First-principles data

Compound, Symmetry, Theory, Distance to the next valence band [eV]
C4H8F4MoN2O4Zn, P3_121, r2SCAN+rVV10, 0.00
CsKPbBr4, I4mm, r2SCAN+rVV10, 1.06